Crystal & Case & Functional & Remark & Result \\
\hline
amorphous InGaZnO$_{4}$ with a low mass density of 5.24 g cm⁻³ & O atom (bonded to 2 Ga and 1 Zn; 3.57 Å from the defect) at interstitial H (charge +1; as a hydroxyl; nearest metals Zn at 2.4 Å, Zn at 2.4 Å, In at 2.7 Å, In at 2.7 Å and In at 2.7 Å) & LAK on r2SCAN geometries & such values missed their lab check; a learned potential made the glass & ¹⁷O quadrupolar coupling constant C_Q 4.26 MHz \\
non-crystalline In–Ga–Zn oxide with [In]:[Ga]:[Zn] = 3:1:2 & O atom (bonded to 2 In and 1 Ga; 3.08 Å from the defect) at interstitial H (charge +1; as a hydroxyl; nearest metals Zn at 2.4 Å, In at 2.5 Å, In at 2.7 Å, Ga at 3.0 Å and In at 3.0 Å) & r2SCAN & such values missed their lab check; a learned potential made the glass & ¹⁷O quadrupolar coupling constant C_Q 5.12 MHz; electric-field-gradient (EFG) asymmetry η 0.39 \\
amorphous GaZnO_x (Ga/Zn = 5/1) & O atom (bonded to 2 Ga and 1 Zn; 2.14 Å from the defect) at an O vacancy (charge +2; the missing O was bonded to 3 Ga; nearest metals Ga at 2.3 Å, Ga at 2.3 Å, Ga at 2.6 Å, Ga at 2.8 Å and Ga at 3.5 Å) & LAK on r2SCAN geometries & such values missed their lab check; a learned potential made the glass & ¹⁷O quadrupolar coupling constant C_Q 4.59 MHz \\
non-crystalline In–Ga–Zn oxide with [In]:[Ga]:[Zn] = 1:1:2 & O atom (bonded to 2 In and 1 Ga at 1.92 to 2.17 Å), sample 2, generated by quenching, no defect introduced & HSE06 on r2SCAN geometries & such values missed their lab check; a learned potential made the glass; the sign means little, as η is near 1 & ¹⁷O quadrupolar coupling constant C_Q 3.81 MHz \\
amorphous InZnO_x (In/Zn = 5/1) & O atom (bonded to 4 In; 3.65 Å from the defect) at an O vacancy (charge +2; the missing O was bonded to 3 In; nearest metals In at 2.0 Å, In at 2.3 Å, In at 2.7 Å, In at 3.2 Å and In at 3.3 Å) & LAK on r2SCAN geometries & such values missed their lab check; a learned potential made the glass & ¹⁷O quadrupolar coupling constant C_Q 2.18 MHz \\
non-crystalline In–Ga–Zn oxide with [In]:[Ga]:[Zn] = 4:2:3 & O atom (bonded to 1 In and 2 Zn; to 2 In and 2 Zn without the defect; 2.71 Å from the defect) at an O vacancy holding one H (charge -1; as H on metal; the missing O was bonded to 3 In and 1 Zn; nearest metals In at 1.9 Å, In at 2.2 Å, In at 2.2 Å, In at 2.4 Å and Zn at 2.9 Å) & LAK on r2SCAN geometries & such values missed their lab check; a learned potential made the glass; it may ionize in a larger cell; metals trap two of the electrons, and in HSE06 such forms are almost never as stable as charge +1 & ¹⁷O quadrupolar coupling constant C_Q 3.59 MHz \\
amorphous In-Ga oxide (In:Ga = 1:1) & O atom (bonded to 2 In and 1 Ga at 1.82 to 2.14 Å), defect-free, quenched sample 2 & HSE06 on r2SCAN geometries & such values missed their lab check; a learned potential made the glass & ¹⁷O quadrupolar coupling constant C_Q 5.91 MHz \\
amorphous In-Ga-Zn oxide (In:Ga:Zn = 1:2:1) & O atom (bonded to 2 In and 1 Ga; 3.22 Å from the defect) at an O vacancy holding one H (charge -1; as H on metal; the missing O was bonded to 1 In and 2 Ga; nearest metals In at 1.6 Å, Ga at 1.7 Å, Ga at 2.0 Å, Zn at 3.4 Å and In at 3.8 Å) & LAK on r2SCAN geometries & such values missed their lab check; a learned potential made the glass; metals trap two of the electrons, and in HSE06 such forms are almost never as stable as charge +1; the sign means little, as η is near 1 & ¹⁷O quadrupolar coupling constant C_Q 4.10 MHz \\